Simulation summary

1. AlSe<sub>2</sub> (No. 194): OFR2 (remark: doubtful: it includes the strain energy of another functional's geometry) energy relative to the P1 structure 195.0 meV/atom